Calculations on Cl on C's site next to a vacancy of Si in 4H-SiC (P63mc) (on the hexagonal site of Si and the quasi-cubic site of C, net spin 1 μB at charge +2 and 2 μB at charge +1) with HISS (remark: the spin is unsure; may be a broken-symmetry spin state; such values missed their lab check) yield a PL band width W(0 K) for electron capture by the +2 state of 0.31 eV and an emission FWHM at 0 K for hole capture in charge state +1 of 0.43 eV.
With HSE06, we obtain for the Fe_Ga-V_N complex in wurtzite gallium mononitride (spin state with total moment 5 μB for defect charge +3 and 4 μB for defect charge +2, metastable form of the defect at charge +2) (remark: such values missed their lab check) a PL band width W(0 K) for electron capture by the +3 state of 0.40 eV.
Calculations on the C_N-V_Al complex in wurtzite aluminium nitride (spin state with total moment 0 μB for defect charge 0 and 1 μB for defect charge -1, metastable form of the defect at charge -1) with HSE06 (remark: it has rearranged away from the named sites; one charge is never the lowest (negative U); the same atoms are lower as another defect; such values missed their lab check) yield an emission FWHM at 0 K for hole capture in charge state -1 of 0.64 eV.
With DD-r2SCAN, we obtain for Fe_Zr in monoclinic zirconium(IV) oxide (total magnetic moment 5 μB for q = -1 and 4 μB for q = -2) (remark: such values missed their lab check) a PL band width W(0 K) for electron capture by the -1 state of 0.57 eV.
Calculations on the Lu_Hf-V_O complex in monoclinic hafnium(IV) oxide (P2₁/c) (at the O site with 3 Hf neighbors (average distance 2.08 Å), spin moment 0 μB in the -1 charge state and 1 μB in the -2 charge state) with r2SCAN (remark: the pair isn't bound at some charges; one charge would lose its carrier to a band; the host also self-traps holes; such values missed their lab check) yield an emission FWHM at 0 K for hole capture in charge state -2 of 0.47 eV.
Calculations on Sn on Si's site next to Zn on Si's site in diamond cubic Si (Fd-3m) (net spin 1 μB at charge -1 and 0 μB at charge -2) with r2SCAN (remark: such values missed their lab check) yield an emission FWHM at 0 K for hole capture in charge state -2 of 0.12 eV.
With HSE06, we obtain for the La_Zr-V_O complex in ordered Hf₀.₅Zr₀.₅O₂ (Pc) (1Hf+2Zr-coordinated O site (mean 2.11 Å), net spin polarization 0 μB in the -1 charge state and 1 μB in the -2 charge state) (remark: one charge is never the lowest (negative U); the host also self-traps holes; such values missed their lab check) an emission FWHM at 0 K for hole capture in charge state -2 of 0.49 eV.
Calculations on Zn_Ga in β-gallium sesquioxide (C2/m) (4-fold O-coordinated Ga site, mean distance 1.84 Å, total magnetic moment 1 μB for q = 0 and 0 μB for q = -1, metastable configuration for q = -1) with HISS (remark: such values missed their lab check) yield a PL band width W(0 K) for electron capture by the 0 state of 0.60 eV.